When a Sn substitutional on vanadium in tetragonal AgNi2VS4 (No. 111) (1 in 4) is calculated with r2SCAN, the cell parameter a is 5.399 angstrom, the unit-cell edge length c is 5.888 angstrom, the average distance from the dopant site to its 4 nearest neighbors is 2.391 angstrom and the relative variation of the volume per atom is 3.755 %.